DFT results

crystal  case  theory  remark  result
bond scission of adsorbed CH₃C(O)CHC(CH₂)O that gives CH₂C(O)CHC(CH₂)O* and H* on rhodium (111)  -  harmonic transition-state theory on RPBE//rev-vdW-DF2  -  log10 of the forward rate constant in s⁻¹ (200 °C) 7.9; log10 of the forward rate constant in s⁻¹ (300 °C) 8.7; log10 of the forward rate constant in s⁻¹ (400 °C) 9.2; log10 of the backward rate constant in s⁻¹ (300 °C, per site at unit coverages) 7.9
product complex of the gas-phase silylation Nb(N(CH3)2)5 + SiH4 → Nb(N(CH3)2)4(SiH3) + HN(CH3)2  singlet  PBE0-D3(BJ)//ωB97X-D3(BJ)  not checked against measurements  enthalpy at 298 K relative to the separated reactants 13.3 kJ/mol
gas-phase ion-pair formation e⁻ + NbMe3 → NbMe2⁺ + CH3⁻ + e⁻  -  r2SCAN-D4//ωB97X-D3(BJ)  not checked against measurements  thermochemical threshold energy at 0 K 9.38 eV
Sn–Ba pair (neutral atoms, isolated)  lowest electronic state found, classical scattering by the repulsive part of the potential, by centre-of-mass energy  scalar-relativistic r2SCAN  not checked against measurements  momentum-transfer cross section (at 100 eV) 6.11 Å²; momentum-transfer cross section (at 300 eV) 3.80 Å²; momentum-transfer cross section (at 1000 eV) 2.13 Å²; momentum-transfer cross section (at 3000 eV) 1.13 Å²
amorphous InGaZnO_x (In/Ga/Zn molar ratio 5/1/6)  In atom (neighbours O at 2.01, 2.09, 2.12 and 2.18 Å; nearest metal Zn at 2.92 Å; 2.03 Å from the defect) at an O vacancy (charge +1; the missing O was bonded to 2 In, 1 Ga and 1 Zn; nearest metals Ga at 1.8 Å, In at 2.0 Å, Zn at 2.4 Å, In at 2.7 Å and In at 3.6 Å)  HSE06 on r2SCAN geometries  not checked against measurements; a learned potential made the glass; this method's Ga and In couplings were 30 to 70% too small in two measured radicals; the isotropic part lacks core polarization; this form is never the stable one in HSE06  isotropic ¹¹⁵In hyperfine coupling 745 MHz; principal ¹¹⁵In hyperfine value (smallest in size) 692 MHz; principal ¹¹⁵In hyperfine value (middle in size) 706 MHz; principal ¹¹⁵In hyperfine value (largest in size) 836 MHz
Hf₀.₅Zr₀.₅O₂ (polar orthorhombic Pca2₁) doped with Ga on 6.25% of the cation sublattice and charge-balanced by vacancies on 1.56% of O sites  stress-free, one quasi-random Hf15Zr15Ga2O63 cell, uniform polarization reversal with oxygen crossing the cation planes, through Pbcm  r2SCAN+rVV10  not checked against measurements  switching barrier 139.6 meV per formula unit; energy of the reversed state relative to the start, with the dopants left in place 7.7 meV per formula unit; spontaneous polarization (half the charge switched along c) 71.3 μC/cm²
Me-amd adsorbed on Ni-terminated δ-Ni2Si(100) (axes b < a < c)  Me-amd: N,N'-dimethylacetamidinate  r2SCAN+rVV10//rev-vdW-DF2  the same calculation in rev-vdW-DF2 missed its lab check  formation energy (against CH4(g), NH3(g) and H2(g)) 3.30 eV
gas-phase reaction MnCp(CO)2(OH2) → MnCp(CO)(OH2) + CO  -  a collision-limit estimate on PBE0-D3(BJ)  not checked against measurements; a ground state's spin is unsure  log10 of an upper bound on the high-pressure rate constant in s⁻¹ (200 °C) 7.1; log10 of an upper bound on the high-pressure rate constant in s⁻¹ (300 °C) 9.5; log10 of an upper bound on the high-pressure rate constant in s⁻¹ (400 °C) 11.3